Simulation summary

[HSE06-D3(BJ)//r2SCAN+rVV10] clean Al0.25Ga0.75N(0001) with N adatoms, reaction 2 N (adatoms) → N2(g) (desorption of a group V dimer) at two adatoms in neighbouring hollows (bare N and bare N), not counting the cost of moving one adatom there from the 2×2 pattern, 1.04 nm² cell (remark: not checked against measurements; a higher saddle may lie on the way; a spin crossing wasn't calculated; its electronic state is in doubt; one random arrangement of the alloy): energy barrier = 2.75 eV